Calculated properties

| Formula | Symmetry | System | Theory | Density of electronic states g(E) within roughly 0.4 eV on either side of the Fermi level [states/eV per atom] |
|---|---|---|---|---|
| Ti9NbZn2 | P4/mmm | - | DFT-PBEsol | 1.307 |
| Ga4N2PSb | Amm2 | - | DFT-r2SCAN | 0.138 |
| SrCa3Cu4 | P3m1 | Pd substituting for Cu (site 2 of 4), 1 in 16 | DFT-r2SCAN | 0.576 |
| CuAl2-type Ta2Ni | I4/mcm | - | r²SCAN+SOC | 0.828 |